With r²SCAN-L, we obtain for Cr2Ti4TaNbN8 (C2/m) (remark: doubtful: it includes the strain energy of another functional's geometry) a ΔH_mix relative to CrTi2NbN4 (P2/m) and CrTi2TaN4 (P2/m) of -0.874 meV/atom.